{"compound": "low quartz (SiO₂)", "system": "zirconium–hydrogen complex (Zr_Si–Hᵢ), charge 0, spin 1/2, about C1 symmetry, nucleus: Si with 4 O at 1.61 to 1.67 Å, 3.14 Å from the atom with the most spin", "method": "DD-PBE0 on HSE06 geometries", "remark": "this charge is never the stable one; the isotropic part lacks core polarization", "A_iso(²⁹Si) [MHz]": -3.82, "b(²⁹Si) (A∥ = a + 2b) [MHz]": -3.76}
{"compound": "Si", "system": "carbon–sulfur complex (C_Si–S_Si), charge +1, spin 1/2, about C3v symmetry, nucleus: Si with 4 Si at 2.35 to 2.36 Å, 5.53 Å from the atom with the most spin, mean of 3 alike", "method": "HSE06", "remark": "sensitive to the k-mesh; rough, as it's sensitive to the k-mesh; the isotropic part lacks core polarization", "A_iso(²⁹Si) [MHz]": -8.71, "b(²⁹Si) (A∥ = a + 2b) [MHz]": -1.91}
{"compound": "4H-SiC", "system": "copper substitutional on silicon, 4H polytype, charge -1, spin 1, on the hexagonal site of Si, about C3v symmetry, nucleus: Si with 4 C at 1.84 to 1.90 Å, 3.14 Å from the atom with the most spin, mean of 3 alike", "method": "HSE06", "remark": "not fully relaxed; the isotropic part lacks core polarization", "A_iso(²⁹Si) [MHz]": 9.31, "b(²⁹Si) (A∥ = a + 2b) [MHz]": 0.22}
{"compound": "zinc-blende Si₀.₅Ge₀.₅", "system": "germanium–silicon divacancy (V_Ge–V_Si), an ordered alloy, charge -1, spin 1/2, about C1 symmetry, nucleus: Si with 3 Ge at 2.41 to 2.50 Å, 4.42 Å from the atom with the most spin", "method": "PBEsol on HSE06 geometries", "remark": "the ground state is unsure; sensitive to the k-mesh; rough, as it's sensitive to the k-mesh; the isotropic part lacks core polarization", "A_iso(²⁹Si) [MHz]": -86.8, "b(²⁹Si) (A∥ = a + 2b) [MHz]": -3.93}